Simulation summary

Calculations on the etch step COF2(g) → COF (on 1 S) + F (on 1 Zn) (COF2 breaking its C-F bond) on zb-ZnS(110), bare (1.22 nm² slab cell) with RPBE//r2SCAN+rVV10 (remark: not checked against measurements; a lower path may exist) yield an activation barrier (from the adsorbed state) of 1.12 eV, a transition-state energy (relative to the separated reactants) of 1.21 eV, a reverse barrier of 0.59 eV and an overall barrier (largest rise from any state to a later one) of 1.21 eV.
Calculations on the reaction Si-Si + H2 → Si-H + H-Si of one molecule with one Si-Si bond in amorphous SiOₓ with x = 1.75 (modelled as Si40O70) (at the bond with the lowest transition state found) with r2SCAN on r2SCAN+rVV10 geometries (remark: barely checked against measurements; the glass is a bond-switching model; probably about 0.2 eV too low, to judge by coupled cluster on molecules) yield an activation barrier (from the molecule's lowest state beside the bond) of 2.36 eV.
With r2SCAN on r2SCAN+rVV10 geometries, we obtain for the reaction Hf-O + H2 → Hf-H + H-O of one molecule with one Hf-O bond in amorphous HfAl2O5 (at one 2 Å bond picked as typical, with the attacked Hf bonded to 7 O, and the leaving O to 1 Al and 2 Hf at angles of 103° and 121° to the bond) (remark: barely checked against measurements; a learned potential made the glass; probably about 0.2 eV too low, to judge by coupled cluster on molecules; the search is unsure in glasses with a metal; includes the molecule's move from another atom, where it may react more easily; the attacked bond doesn't fully break) an activation barrier (from the molecule's lowest state beside the bond) of 1.46 eV.
With HSE06-D3(BJ)//r2SCAN+rVV10 with a ωB97M-V cluster correction, we obtain for the reaction O-SiMe(NMe2)2* + H2O → O-SiMe(NMe2)(OH)* + HNMe2 (co-reactant's ligand exchange; following O-H* + SiMe(NMe2)3 → O-SiMe(NMe2)2* + HNMe2; the grafted Si is bonded to one O of the surface) on hydroxylated α-cristobalite SiO2(101) (single silanols, 4.9 OH/nm²) (A_cell = 1.63 nm²) (remark: r2SCAN+rVV10 missed its lab check on barriers; a higher saddle may lie on the way) an activation barrier (from the adsorbed state) of 0.94 eV, a transition-state energy (relative to the separated reactants) of 0.22 eV and a reverse barrier (from an intermediate) of 0.09 eV.
With RPBE//r2SCAN+rVV10, we obtain for the etch step Cl2(g) → 2 Cl (near the surface, with no covalent bond to it), with none of the surface's bonds parted (the first reaction of Cl2 near the C-C dimer bond of (*C)2(*CH)CH) on hydrogen-terminated diamond(100) (2×1), a single H on every dimer atom (1.01 nm² slab cell) (remark: r2SCAN+rVV10 missed its lab check on barriers; a spin crossing wasn't calculated; another bond may react more easily; its electronic state is in doubt) an activation barrier (from the adsorbed state) of 1.40 eV, a transition-state energy (relative to the separated reactants) of 1.51 eV, a reverse barrier of 0.03 eV and an overall barrier (largest rise from any state to a later one) of 1.51 eV.
Calculations on the reaction SiH2Cl2(g) + H* → SiH2Cl* + HCl(g) (exchange with a surface group; the two bonds swap partners) at a surface Si atom on H-terminated 3C-SiC(001)-(2×1) (in-plane supercell area 1.52 nm²) with rev-vdW-DF2//r2SCAN+rVV10 (remark: not checked against measurements) yield an activation barrier (from the adsorbed state) of 2.47 eV, a transition-state energy (relative to the separated reactants) of 2.18 eV, a reverse barrier (from the adsorbed products) of 1.49 eV and an overall barrier (largest rise from any state to a later one, desorption included) of 2.47 eV.
With r2SCAN+rVV10, we obtain for the etch step SOCl2(g) → Cl (on 1 Mg) + SOCl (on 2 Mg and 1 O), with the surface's Mg-O parted (SOCl2 breaking its S-Cl bond) on bare (100)-oriented MgO substrate (A_cell = 1.41 nm²) (remark: not checked against measurements; a lower path may exist) an activation barrier (from the adsorbed state) of 0.72 eV, a transition-state energy (relative to the separated reactants) of -0.07 eV, a reverse barrier of 1.39 eV and an overall barrier (largest rise from any state to a later one) of 0.72 eV.
With HSE06-D3(BJ)//r2SCAN+rVV10, we obtain for the reaction SnH4(g) → SnH3* + H* (dissociative adsorption) at the two atoms of one dimer (bare Ge and bare Ge) on adsorbate-free Ge(001)-(2×1) (in-plane supercell area 2.56 nm²) (remark: r2SCAN+rVV10 missed its lab check on barriers; a barrierless path may exist) an activation barrier (from the adsorbed state) of 0.21 eV, a transition-state energy (relative to the separated reactants) of -0.41 eV and a reverse barrier of 1.59 eV.
With RPBE//r2SCAN+rVV10, we obtain for the etch step *NbO + *F → NbOF(g) (the Nb is an adatom, and takes F from the terrace) on Nb(110) with 0.8×10¹⁴ cm⁻² F adsorbed on the terrace (1.23 nm² slab cell) (remark: not checked against measurements; a higher saddle may lie on the way; its electronic state is in doubt) an activation barrier of 0.30 eV.
Calculations on the reaction O-H* + Zr(MeCp)2Me(OMe) → O-Zr(MeCp)2(OMe)* + CH4 (first ligand exchange) on hydroxylated m-ZrO2(-111) surface with 4.5 nm⁻² of bridging OH (A_cell = 1.33 nm²) with HSE06-D3(BJ)//r2SCAN+rVV10 (remark: r2SCAN+rVV10 missed its lab check on barriers) yield an activation barrier (from the adsorbed state) of 0.70 eV, a transition-state energy (relative to the separated reactants) of -1.35 eV, a reverse barrier (from the adsorbed products) of 1.97 eV and an overall barrier (largest rise from any state to a later one, desorption included) of 0.70 eV.
Calculations on the etch step (*N)2SiF2 + HF(g) + H2O(g) → (*N)SiF3 + *NH + H2O(g) (HF breaking the Si-N back bond, with H2O as the proton's relay; once the site has reacted with 1 HF; the site also has a dative bond to *NH2) on β-Si3N4 (0001) slab with 6.0 surface NH2 and 6.0 surface NH per square nanometer (1.50 nm² slab cell) with ωB97M-V//r2SCAN+rVV10 (remark: r2SCAN+rVV10 missed its lab check on barriers; a higher saddle may lie on the way; a lower path may exist) yield an activation barrier (from the adsorbed state) of 1.18 eV, a transition-state energy (relative to the separated reactants) of -0.06 eV and a reverse barrier (from the adsorbed products) of 1.09 eV.
Calculations on the ligand transfer O* + Hacnac → O-H* + acnac* (acnac = 4-iminopent-2-en-2-olate), which hands acnac to a top Ti atom (originally bonded to 5 O) on clean (110) facet of rutile-structured TiO2 (1.15 nm² slab cell) with ωB97M-V//r2SCAN+rVV10 (remark: not checked against measurements; sensitive to the slab's thickness) yield an activation barrier (from the adsorbed state) of 0.82 eV, a transition-state energy (relative to the separated reactants) of -1.37 eV and a reverse barrier of 0.52 eV.
With rev-vdW-DF2//r2SCAN+rVV10, we obtain for the reaction N2H4(g) + H* → N2H3* + H2(g) (exchange with a surface group; the molecule's H atom bonds to the surface group's H atom, and the rest of the molecule stays on the surface) at a surface Al atom on H-covered AlN(0001) (0.75 ML H (per top-layer atom), cell area 1.00 nm²) (remark: not checked against measurements) an activation barrier (from the adsorbed state) of 0.51 eV and a transition-state energy (relative to the separated reactants) of -2.78 eV.
With r2SCAN on r2SCAN+rVV10 geometries, we obtain for the reaction Si-O + HF → Si-F + H-O of one molecule with one Si-O bond in CaMgSi2O6 in the amorphous state (for the bond that gave the lowest TS in the search) (remark: barely checked against measurements; a learned potential made the glass; probably about 0.2 eV too low, to judge by coupled cluster on molecules; the search is unsure in glasses with a metal; the molecule may have easier ways to react; the attacked bond doesn't fully break; includes the molecule's move from another atom, where it may react more easily) an activation barrier (from the molecule's lowest state beside the bond) of 0.10 eV.
With r2SCAN+rVV10, we obtain for the reaction Zr-O + H2 → Zr-H + H-O of one molecule with one Zr-O bond in Zr2Al2O7 in the amorphous state (one bond selected for low product energy, r = 2 Å, CN(attacked Zr) = 6 O, CN(leaving O) = 3 Zr, angles to the bond at the leaving atom 103° and 126°) (remark: barely checked against measurements; a learned potential made the glass; other bonds change too; probably about 0.2 eV too low, to judge by coupled cluster on molecules; the search is unsure in glasses with a metal; includes the molecule's move from another atom, where it may react more easily; the attacked bond doesn't fully break) an activation barrier (from the molecule's lowest state beside the bond) of 0.59 eV.
Calculations on the reaction SiHCl3(g) + H* → SiHCl2* + HCl(g) (exchange with a surface group; the molecule's Si atom gives one of its own H atoms to the leaving group, and takes the surface's) at a surface Sn atom next to Ge on H-terminated Ge(001)-(2×1) (in-plane supercell area 2.56 nm²) with ωB97M-V//r2SCAN+rVV10 (remark: not checked against measurements) yield an activation barrier (from an intermediate) of 1.95 eV, a transition-state energy (relative to the separated reactants) of 1.57 eV, a reverse barrier (from the adsorbed products) of 1.35 eV and an overall barrier (largest rise from any state to a later one, desorption included) of 1.96 eV.
With r2SCAN+rVV10, we obtain for the reaction Ga-O + H2 → Ga-H + H-O of one molecule with one Ga-O bond in Ga2O3 in the amorphous state (for the bond that gave the lowest TS in the search) (remark: barely checked against measurements; a learned potential made the glass; probably about 0.2 eV too low, to judge by coupled cluster on molecules; the search is unsure in glasses with a metal; reducing the cations instead may be far more favourable) an activation barrier (from the molecule's lowest state beside the bond) of 0.30 eV.
Calculations on the reaction AsH2C(CH3)3(g) + Cl* → AsHC(CH3)3* + HCl(g) (exchange with a surface group; the molecule's H atom bonds to the surface group's Cl atom, and the rest of the molecule stays on the surface) at a surface Ga atom at the trench's edge on otherwise bare β2(2×4)-reconstructed GaAs(001) surface (neighbouring As site occupied by H, cell area 2.55 nm²) with HSE06-D3(BJ)//r2SCAN+rVV10 (remark: not checked against measurements; a higher saddle may lie on the way; a lower path may exist; the barrier may be largely the molecule's release from another site) yield an activation barrier (from the adsorbed state) of 2.38 eV, a transition-state energy (relative to the separated reactants) of 0.95 eV and a reverse barrier (from the adsorbed products) of 1.46 eV.
Calculations on the etch step *Y + *OH + HF(g) + HF(g) → *Y-F + HF(g) + H2O(g) (HF turning OH into H2O, with a second HF as the proton's relay) on hydroxylated bixbyite Y2O3(111), with 3.1 bridging OH per nm² (1.94 nm² cell) with RPBE//r2SCAN+rVV10 (remark: not checked against measurements; a barrierless path may exist; a higher saddle may lie on the way; the saddle covers only a later part of the step; the saddle may be that of another motion) yield an activation barrier (from the start of the path) of 0.11 eV, a transition-state energy (relative to the separated reactants) of -1.63 eV and an overall barrier (largest rise from any state to a later one, desorption included) of 1.05 eV.
With r2SCAN on r2SCAN+rVV10 geometries, we obtain for the reaction Si-N + HBr → Si-Br + H-N of one molecule with one Si-N bond in amorphous SiBCN with 8% H (modelled as Si28B24N54C8H10) (at the bond with the lowest transition state found) (remark: barely checked against measurements; the glass is a bond-switching model; this glass's gap and easiest reactions may be those of defects; probably about 0.2 eV too low, to judge by coupled cluster on molecules; the molecule may have easier ways to react; the attacked bond doesn't fully break) an activation barrier (from the molecule's lowest state beside the bond) of 0.17 eV.
Calculations on the reaction CoCp(CO)2 → Co(C5H5)(CO)* + CO* (dissociative adsorption) on bare Ti(0001) (1.19 nm² cell) with RPBE//r2SCAN+rVV10 (remark: r2SCAN+rVV10 missed its lab check on barriers; its electronic state is in doubt; may bind too weakly, as it quenches the slab's magnetism in r2SCAN+rVV10; r2SCAN+rVV10's magnetism here may be an artefact) yield an activation barrier (from the adsorbed state) of 0.67 eV.
With r2SCAN+rVV10, we obtain for the reaction H(g) + H* → H2(g) (abstraction by a radical) at a surface N atom on H-terminated InN(000-1) (H coverage of 3/4 monolayer, surface supercell of 1.30 nm²) (remark: this method missed its lab check on barriers; a lower path may exist) an activation barrier (from the adsorbed state) of 0.33 eV, a transition-state energy (relative to the separated reactants) of 0.15 eV, a reverse barrier (from the adsorbed products) of 0.19 eV and an overall barrier (largest rise from any state to a later one, desorption included) of 0.33 eV.
With r2SCAN on r2SCAN+rVV10 geometries, we obtain for the reaction As-Se + H2 → As-H + H-Se of one molecule with one As-Se bond in As2Se3 in the amorphous state (for the bond that gave the lowest TS in the search) (remark: barely checked against measurements; a learned potential made the glass; probably about 0.2 eV too low, to judge by coupled cluster on molecules) an activation barrier (from the molecule's lowest state beside the bond) of 0.87 eV.
With HSE06-D3(BJ)//r2SCAN+rVV10 with a ωB97M-V cluster correction, we obtain for the etch step (*Si)(*SiH)Si(OH)2 + H2O(g) + NH3(g) → (*SiH)Si(OH)3 + *SiH + NH3(g) (H2O breaking the Si-Si back bond, with NH3 as the proton's relay; once the site has reacted with 1 H2O) on (110) surface of silicon with every outermost atom terminated by a single hydrogen atom (A_cell = 1.25 nm²) (remark: r2SCAN+rVV10 missed its lab check on barriers; the saddle covers only part of the step) an activation barrier (from the adsorbed state) of 0.53 eV, a transition-state energy (relative to the separated reactants) of -0.37 eV and a reverse barrier (from the adsorbed products) of 1.34 eV.
With r2SCAN+rVV10, we obtain for the reaction Si-Si + H2 → Si-H + H-Si of one molecule with one Si-Si bond in silicon-rich a-SiN:H ([H] = 13 at.%, cell composition Si52N56H16) (for the bond that gave the lowest TS in the search) (remark: barely checked against measurements; the glass is a bond-switching model; probably about 0.2 eV too low, to judge by coupled cluster on molecules) an activation barrier (from the molecule's lowest state beside the bond) of 1.46 eV.
Calculations on the reaction SiH4(g) + H* → SiH3* + H2(g) (exchange with a surface group; the molecule's H atom bonds to the surface group's H atom, and the rest of the molecule stays on the surface) at a surface P atom on InP(001)-2×2:H (1.39 nm² periodic cell with one H atom on every dimer) with ωB97M-V//r2SCAN+rVV10 (remark: not checked against measurements) yield an activation barrier (from the adsorbed state) of 1.84 eV, a transition-state energy (relative to the separated reactants) of 1.48 eV, a reverse barrier (from the adsorbed products) of 1.56 eV and an overall barrier (largest rise from any state to a later one, desorption included) of 1.84 eV.
Calculations on the ligand transfer F* + SiCl3(CH3) → Cl* + SiFCl2(CH3), which hands Cl to a top Mg atom (originally bonded to 5 F) on MgF2(110) surface (1.58 nm² slab cell) with HSE06-D3(BJ)//r2SCAN+rVV10 (remark: r2SCAN+rVV10 missed its lab check on barriers) yield an activation barrier (from the adsorbed state) of 0.84 eV, a transition-state energy (relative to the separated reactants) of -0.17 eV and a reverse barrier (from the adsorbed products) of 0.58 eV.
With RPBE//r2SCAN+rVV10, we obtain for the etch step H(g) → H (on its neighbour Si), with the surface's Si-Si parted (the first reaction of H• near the Si-Si back bond of (*Ge)(*GeCl)(*Si)SiCl) on (100)-(2×1) Si0.5Ge0.5 with one Cl on each dimer atom (1.22 nm² slab cell) (remark: r2SCAN+rVV10 missed its lab check on barriers; a lower path may exist; another bond may react more easily; one random arrangement of the alloy; semilocal DFT tends to lower or remove radicals' barriers; the saddle may be that of another motion) an activation barrier (from the adsorbed state) of 0.13 eV, a transition-state energy (relative to the separated reactants) of 0.20 eV, a reverse barrier of 1.01 eV and an overall barrier (largest rise from any state to a later one) of 0.20 eV.
With r2SCAN+rVV10, we obtain for the reaction Al-O + H2 → Al-H + H-O of one molecule with one Al-O bond in LaAlO3 in the amorphous state (for the bond that gave the lowest TS in the search) (remark: barely checked against measurements; a learned potential made the glass; probably about 0.2 eV too low, to judge by coupled cluster on molecules; the search is unsure in glasses with a metal; the molecule may have easier ways to react; the attacked bond doesn't fully break) an activation barrier (from the molecule's lowest state beside the bond) of 0.91 eV.
With rev-vdW-DF2//r2SCAN+rVV10, we obtain for the reaction In(CH3)3(g) → In(CH3)2* + CH3* (dissociative adsorption) at the two atoms of one dimer (bare As and bare As) on clean InAs(001)-β2(2×4) (upper dimer, 2.96 nm² supercell) (remark: r2SCAN+rVV10 missed its lab check on barriers; a barrierless path may exist) an activation barrier (from the adsorbed state) of 1.01 eV, a transition-state energy (relative to the separated reactants) of 0.39 eV, a reverse barrier of 1.72 eV and an overall barrier (largest rise from any state to a later one) of 1.01 eV.
With RPBE//r2SCAN+rVV10, we obtain for the reaction WCl4* → WCl3* + Cl* (further dissociation; following WCl5 → WCl4* + Cl*; the grafted W is bonded to four Ta of the surface) on clean tantalum (110) surface (in-plane supercell area 1.23 nm²) (remark: not checked against measurements; the starting surface has a lower form) an activation barrier of -0.01 eV.
Calculations on the reaction Si-O + CH3OH → Si-OCH3 + H-O of one molecule with one Si-O bond in H-free amorphous silicon oxycarbide with 9 at.% C (Si42C10O64 model) (site selected as typical, Si–O distance 1.67 Å, first shell of 3 O and 1 C for the attacked Si and 2 Si for the leaving O, Si–O–Si = 131°) with rev-vdW-DF2 on r2SCAN+rVV10 geometries (remark: barely checked against measurements; the glass is a bond-switching model; other bonds change too; probably about 0.2 eV too low, to judge by coupled cluster on molecules; includes the molecule's move from another atom, where it may react more easily) yield an activation barrier (from the molecule's lowest state beside the bond) of 2.59 eV.